Calculated properties

Ti2GaN (space group P63/mmc)
functional: r2SCAN
shear modulus: 120 GPa
Young's modulus: 292 GPa
Poisson ratio: 0.22
density: 5.78 g/cm³
hydrostatic bulk modulus: 171 GPa
universal anisotropy index: 0.05
observed: density 5.73 g/cm³ (hexagonal, from lattice parameters), bulk modulus 189 GPa (anvil cell compression)

BaAgF6 (space group P-1)
functional: r2SCAN
shear modulus: 21.9 GPa
Young's modulus: 56.1 GPa
Poisson ratio: 0.28
density: 5.17 g/cm³
hydrostatic bulk modulus: 40.9 GPa
universal anisotropy index: 1.5

Hf2Pd4ZnAl (space group P-3m1)
functional: r2SCAN
shear modulus: 49.9 GPa
Young's modulus: 136 GPa
Poisson ratio: 0.36
density: 10.8 g/cm³
hydrostatic bulk modulus: 163 GPa
universal anisotropy index: 0.24

BiPd2Te2 (space group P63/mmc)
functional: r²SCAN+rVV10
shear modulus: 22.3 GPa
Young's modulus: 59.4 GPa
Poisson ratio: 0.33
density: 9.44 g/cm³
hydrostatic bulk modulus: 57.6 GPa
universal anisotropy index: 0.41

BaGaAlTe4 (space group P4/nbm)
functional: r²SCAN+rVV10
shear modulus: 15.5 GPa
Young's modulus: 38.8 GPa
Poisson ratio: 0.25
density: 5.08 g/cm³
hydrostatic bulk modulus: 25.7 GPa
universal anisotropy index: 0.22

orthorhombic Gd2TiO5
functional: r2SCAN
shear modulus: 66.4 GPa
Young's modulus: 172 GPa
Poisson ratio: 0.30
density: 6.60 g/cm³
hydrostatic bulk modulus: 141 GPa
universal anisotropy index: 0.22

KNiAsO4 (space group R-3)
functional: r²SCAN+U
shear modulus: 31.3 GPa
Young's modulus: 81.6 GPa
Poisson ratio: 0.30
density: 3.81 g/cm³
hydrostatic bulk modulus: 68.7 GPa
universal anisotropy index: 0.95

ZnGaAl5 (space group P4/mmm)
functional: r2SCAN
shear modulus: 19.6 GPa
Young's modulus: 54.2 GPa
Poisson ratio: 0.38
density: 3.76 g/cm³
hydrostatic bulk modulus: 77.0 GPa
universal anisotropy index: 2.7

YPd3Au4 (space group Immm)
functional: r2SCAN
shear modulus: 37.0 GPa
Young's modulus: 102 GPa
Poisson ratio: 0.38
density: 14.3 g/cm³
hydrostatic bulk modulus: 144 GPa
universal anisotropy index: 0.55

Ba2YScS5 (space group Cmc21)
functional: r²SCAN+rVV10
shear modulus: 28.9 GPa
Young's modulus: 73.4 GPa
Poisson ratio: 0.27
density: 4.04 g/cm³
hydrostatic bulk modulus: 51.7 GPa
universal anisotropy index: 0.43

SrCa2(PO4)2 (space group R-3m)
functional: r2SCAN
shear modulus: 45.7 GPa
Young's modulus: 120 GPa
Poisson ratio: 0.31
density: 3.88 g/cm³
hydrostatic bulk modulus: 106 GPa
universal anisotropy index: 0.65

antifluorite potassium selenide
functional: r²SCAN+rVV10
shear modulus: 8.6 GPa
Young's modulus: 22.4 GPa
Poisson ratio: 0.30
density: 2.35 g/cm³
hydrostatic bulk modulus: 18.6 GPa
universal anisotropy index: 0.06
observed: density 2.29 g/cm³ (cubic, 298 K)